Calculated properties

Formula & Space group & System & Method & Remark & Initial-state term of ΔEB(Be 1s) (reference: Be on the C site, defect charge -2) [eV] & Be 1s XPS shift due to final-state effects (referenced to beryllium substituting for carbon in the -2 charge state) [eV] \\
\hline
carbon & Fd3̄m & nearest-neighbor Be_C–O_C pair, charge 0, atom: Be with 3 C at 1.63 Å and 1 O at 1.68 Å, part of the defect & r2SCAN ΔSCF & such values missed their lab check, which had only other elements; one k-point can split like atoms by about 0.3 eV; functionals differ on Be's initial-state shifts & 3.30 & 0.20 \\